Computed values

PtAl in P2$_{1}$3, 0.2 at.% Al-rich
functional: RPBE + transition-state theory with r²SCAN vibrations
remark: the same calculation in r2SCAN missed its lab check on diffusion in compounds; a lower path may exist
activation energy for net-transport (not tracer) diffusion of Al at 300 °C: 2.42 eV
base-10 logarithm of the net-transport diffusion coefficient of aluminum, as distinct from its tracer value, in cm²/s at 100 °C: -37.8
base-10 logarithm of the net-transport diffusion coefficient of aluminum, as distinct from its tracer value, in cm²/s at 300 °C: -26.4
base-10 logarithm of the net-transport diffusion coefficient of aluminum, as distinct from its tracer value, in cm²/s at 400 °C: -23.2

tetragonal SnO$_{2}$ (P42/mnm) with 4.17% of the Sn atoms replaced by W (1.1×10²¹ cm⁻³), regularly spaced neutral dopants, constrained to the pristine r2SCAN cell, no SO coupling
functional: DFT (r2SCAN)
remark: not checked against measurements; dopant states pin the Fermi level, so the carrier count is an estimate
mean energy of the third-lowest majority-spin W d level in the conduction band (above the valence band edge): 3.48 eV
bottom of the third-lowest majority-spin W d level in the conduction band (above the valence band edge): 3.46 eV
top of the third-lowest majority-spin W d level in the conduction band (above the valence band edge): 3.51 eV
filling of the third-lowest majority-spin W d level in the conduction band: 0.0 %
share on W of the third-lowest majority-spin W d level in the conduction band: 72 %

adsorbate-free Au(111), etch step HBr(g) → Br (on 3 Au) + H (on 1 Au) (HBr breaking its H-Br bond), 1.16 nm² slab cell
functional: r²SCAN+rVV10
ΔE$_{ZPE}$ for the barrier measured from the adsorbed state: -0.03 eV
ZPE correction to the transition-state energy (vs. separated reactants): -0.03 eV
zero-point energy contribution to the adsorption energy prior to reaction: 0 eV
zero-point energy correction to the reaction energy, from separated reactants to product: 0.01 eV

anatase cell of 8 TiO$_{2}$ units with 1 of its titanium atoms replaced by carbon, stress-free, space group P1, the ideal anatase cell's axes a ≤ b
functional: DFT (PBEsol)
remark: not checked against measurements; the cell is polar, so this may be a frozen ferroelectric's response; includes local shifts around the defects
P$_{ion}$ (formal charges): 31.7 μC cm⁻²

gas-phase reaction CH2CHCHCH2 → CH2CCCH2 + H2
functional: CCSD(T)//PBE0-D3(BJ)
remark: the same calculation in ωB97M-V missed its lab check on main-group barriers
Eyring activation enthalpy at 298 K (single step): 482.8 kJ/mol

gas-phase dissociative ionization e⁻ + HfCp(OMe) → Hf(OMe) + Cp⁺ + 2 e⁻
functional: ωB97M-V//ωB97X-D3(BJ)
remark: not checked against measurements; spin-contaminated
thermochemical onset at 0 K: 12.63 eV

Cu in Fm$\bar{3}$m, Cu-site Ag at the energy barrier top for 1/6[11$\bar{2}$] shear on (111)
functional: DFT (r2SCAN)
QTAIM charge of Ag in the site adjacent to the fault plane: -0.17 e
d$_{min}$(Ag–X) at the site nearest the fault plane, X = any neighboring atom: 2.546 Å
Bader charge of Ag far from the fault: -0.17 e
Ag nearest-neighbour distance far from the fault plane: 2.584 Å
relaxation volume far from the fault: 6.2 Å³

Si, $\mathrm{Ge_{Si}}$–$\mathrm{V_{Si}}$, most stable configuration on the diffusion path
functional: hybrid DFT (HSE06)
remark: a rival form or path lies close; the same calculation in r2SCAN missed its lab check
relaxation volume ΔV$_{rel}$ of the 0 charge state: -20.4 Å³

gaseous GaH2(SiMe3), name: dihydrido(trimethylsilyl)gallium
functional: binary-encounter-Bethe (BEB) theory on Hartree-Fock orbitals with an ωB97M-V threshold
remark: not checked against measurements
total electron ionization cross section at 70 eV: 16.0 Å²
total electron ionization cross section at 100 eV: 15.3 Å²
total electron ionization cross section at 200 eV: 12.0 Å²
total electron ionization cross section at 500 eV: 7.05 Å²
total electron ionization cross section at 1000 eV: 4.32 Å²

the gas-phase dissociative ionization e⁻ + SrF2 → SrF + F⁺ + 2 e⁻
functional: PBE0-D3(BJ)//ωB97X-D3(BJ)
remark: not checked against measurements
thermochemical onset at 0 K: 23.15 eV

free-standing (110) slab of monoclinic (P21/c) Hf$_{0.5}$Zr$_{0.5}$O$_{2}$ with 8 cation layers, alternating Hf/Zr planes, under +3% in-plane biaxial strain, no adsorbates
functional: one-shot HSE06 on r²SCAN+rVV10 orbitals and geometries
remark: not checked against measurements
surface energy γ (mean of both faces, relative to the equally strained crystal): 1.36 J/m2
energy with respect to strain-free monoclinic bulk (P21/c): 489.6 meV per cation
E$_{rel}$ of the parent bulk at equal strain (ref. unstrained bulk m-phase, P21/c): 59.9 meV per cation

[Cu(C$_{6}$H$_{4}$N$_{3}$)(H$_{2}$O)$_{4}$]⁺(aq), square pyramidal, doublet, ligand bound by 1 ring N; ligand, in any protonation state: benzotriazole
functional: B3LYP-D4/C-PCM with 12 explicit outer waters
⟨r(Cu–N_ring)⟩: 1.972 Å
mean Cu–O(aqua) distance: 2.081 Å
number of H-bonds donated by the solute to the outer waters: 6
no. of H-bonds accepted from outer H₂O: 4